PBEsol run on anatase titanium dioxide (I4₁/amd), (110) surface, 8.0 Å film finished: ionization energy = 6.96 eV; vs lab value: TiO2 (anatase, I41/amd): ionisation energy = 7.3 eV (valence band maximum relative to vacuum)
PBEsol run on Ge₃Sn (C2/m), (110) surface, 4.0 Å film, hydrogen-capped finished: ionization energy = 5.39 eV
PBE run on InAlPSb (P3m1), (112̄0) surface, 6.4 Å film finished: ionization energy = 4.92 eV
PBE+D3(BJ) run on CdSn₃O₄ (Amm2), 2D sheet, 1 layer (remark: doubtful) finished: ionization energy = 5.10 eV
PBEsol+D3(BJ) run on alpha-SnO (P4/nmm), sheet, 4 layers finished: ionization energy = 4.13 eV; vs lab value: SnO (P4/nmm): ionisation energy = 4.65 eV (film, p-type, measured in air, photoelectron spectroscopy in air)
PBE run on SnGe (R3̄m), (112̄0) surface, 4.3 Å film, hydrogen-capped finished: ionization energy = 4.86 eV
WC run on Bi₂Sb₂Se₃Te₃ (Cm), (010) surface, 8.4 Å film finished: ionization energy = 5.22 eV
HSE06@PBE run on argutite (germanium dioxide), (100) surface, 15.6 Å film finished: ionization energy = 9.65 eV
r2SCAN run on Pb₈Se₅S₃, 2D sheet finished: ionization energy = 4.61 eV
r2SCAN run on corundum-type indium oxide, (0001) surface, 12.3 Å film finished: ionization energy = 6.40 eV; vs lab value: In2O3 (Ia-3): ionisation energy = 8.15 eV
HSE06@PBE run on AlBN₂, film, in (112̄0) orientation,, about 7 Å thick, with As for the outermost N finished: ionization energy = 5.92 eV
HSE06 run on germanium, (001) surface, 8.6 Å film, hydrogen-capped finished: ionization energy = 5.23 eV